DFT results

clean (111) facet of Pt, reaction Hf(NMe2)4 → C8H23HfN4* + H* (by C-H scission; Hf(NMe2)4 = tetrakis(dimethylamido)hafnium) at a full inhibitor layer of butanethiol (bound by BuSH → C4H9S* + ½ H2; 5.4 per nm²), 1.67 nm² cell by r2SCAN+rVV10 (remark: not checked against measurements; a product has no bond to the surface, and might desorb; a surface atom is drawn up, over an unknown barrier) → energy change of reaction from isolated reactants to adsorbed products 1.30 eV
bond scission of adsorbed PF3 that gives PF2* and F* on rhodium (211) by optB88-vdW//rev-vdW-DF2 (remark: not checked against measurements) → reaction energy with each species adsorbed separately -0.12 eV
clean (0001) facet of Ru, reaction Hf(NMe2)4 → Hf(NMe2)3* + NMe2* (Hf(NMe2)4 = tetrakis(dimethylamido)hafnium) at a full inhibitor layer of iodoethane (bound by EtI → C2H4* + I* + ½ H2; 2.5 per nm²), 1.57 nm² cell by r2SCAN+rVV10 (remark: not checked against measurements; the inhibitors move aside, over an unknown barrier) → energy change of reaction from isolated reactants to adsorbed products 0.05 eV
the reaction Al(CH3)BrCl* → Al(CH3)Cl* + Br* on Al/Sc-terminated Al3Sc(111) by rev-vdW-DF2 (remark: this method puts whole depositions too far uphill) → reaction energy with each species adsorbed separately -0.19 eV
breakdown of CHCHCH already adsorbed on copper (111) into C2H2* and CH* by rev-vdW-DF2 (remark: not checked against measurements) → reaction energy with each species adsorbed separately 0.97 eV
clean (001) surface of C54-TiSi2, reaction [C4H9S]* + Hf(NMe2)4 → NMe2* + [C4H9S]Hf(NMe2)3 (Hf(NMe2)4 = tetrakis(dimethylamido)hafnium) at a full inhibitor layer of butanethiol (bound by BuSH → C4H9S* + H*; 5.1 per nm²), less one molecule per cell,, 1.57 nm² cell by r2SCAN+rVV10 (remark: not checked against measurements; the slab has a lower form) → reaction energy from the separated reactants to the separated products 1.06 eV
clean (110) facet of Mo, reaction HfCpCl3 → Hf(C5H5)Cl2* + Cl* (HfCpCl3 = trichloro(cyclopentadienyl)hafnium), 1.12 nm² cell by r2SCAN+rVV10 (remark: not checked against measurements) → energy change of reaction from isolated reactants to adsorbed products -3.50 eV
bond scission of adsorbed NHN that gives N2* and H* on nickel (111) by optB88-vdW//rev-vdW-DF2 (remark: not checked against measurements) → reaction energy with each species adsorbed separately -1.14 eV
surface reaction C5H5* → cyclo[CCHCHCHCH]* + H* over Ir(211) by r2SCAN+rVV10//rev-vdW-DF2 (remark: not checked against measurements) → reaction energy with each species adsorbed separately -0.10 eV
a-SiO2 slab with 4.1 surface OH per nm², reaction [C5H13O2Si]* + Mo(cht)(CO)3 → [C5H13O2Si]Mo(cht)(CO)2* + CO (Mo(cht)(CO)3 = tricarbonyl(cycloheptatriene)molybdenum) at a full inhibitor layer of trimethoxy(propyl)silane (bound by Si(nPr)(OMe)3 + H* → SiC5H13O2* + CH4O; 2.8 per nm²), less one molecule per cell,, 1.45 nm² cell by ωB97M-V//r2SCAN+rVV10 (remark: not checked against measurements; one patch of a glass that a learned potential made; the slab has a lower form) → energy change of reaction from isolated reactants to adsorbed products 0.32 eV, reaction energy from the separated reactants to the separated products 0.44 eV
reaction between surface-bound Ta(CH₃O)(NH) and one hydrogen adatom to give Ta(NH) and CH₃OH, both adsorbed, on the N-terminated (101̄1) face of epsilon-phase TaN by r2SCAN+rVV10//rev-vdW-DF2 (remark: this method puts whole depositions too far uphill) → reaction energy with each species adsorbed separately 2.10 eV
clean (110) facet of W, reaction [S]* + Ta(NtBu)(NMe2)3 → NMe2* + [S]Ta(NtBu)(NMe2)2* (Ta(NtBu)(NMe2)3 = (tert-butylimido)tris(dimethylamido)tantalum) at a full inhibitor layer of butanethiol (bound by BuSH → C4H9* + S* + ½ H2; 2.7 per nm²), 1.48 nm² cell by r2SCAN+rVV10 (remark: not checked against measurements) → energy change of reaction from isolated reactants to adsorbed products 0.27 eV
glassy HfO2, reaction Hf-O + HCl → Hf-Cl + H-O of one molecule with one Hf-O bond, at one 2.1 Å bond picked as typical, with the attacked Hf bonded to 7 O, and the leaving O to 3 Hf at angles of 110° and 118° to the bond by PBE0-D3(BJ) on r2SCAN+rVV10 geometries (remark: the same calculation in r2SCAN+rVV10 missed its lab check on reaction energies; a learned potential made the glass; other bonds change too; the search is unsure in glasses with a metal; the molecule falls apart with no barrier; the attacked bond doesn't fully break) → reaction energy relative to the gas-phase molecule and the pristine glass (negative = exothermic) 1.40 eV
a-Al2O3 slab with 7.2 surface OH per nm², reaction O-H* + B2H6 → O-B2H5* + H2, 1.11 nm² cell by HSE06-D3(BJ)//r2SCAN+rVV10 (remark: not checked against measurements; one patch of a glass that a learned potential made; other bonds change too; the slab has a lower form) → energy change of reaction from isolated reactants to adsorbed products -0.71 eV, reaction energy from the separated reactants to the separated products -0.59 eV, desorption energy of the gaseous by-product 0.12 eV
O-covered TiN(111) (1 ML O in the sites the next N layer would occupy), 1/3 of the O carrying H, reaction O-H* + CoCp2 → O-Co(C5H5)* + CpH (CoCp2 = bis(cyclopentadienyl)cobalt), 0.93 nm² cell by RPBE//r2SCAN+rVV10 (remark: not checked against measurements) → reaction energy from the separated reactants to the separated products 0.65 eV, energy of the separated products relative to the separated reactants, with surface annealing 0.76 eV
AlN(000-1) surface with hydrogen adatoms, reaction H* + H* → H2(g) (recombinative desorption) at two neighbouring top atoms (N-H and N-H), H on three top atoms in four, 1.00 nm² cell by r2SCAN+rVV10 (remark: not checked against measurements) → energy of reaction to the separated products 4.81 eV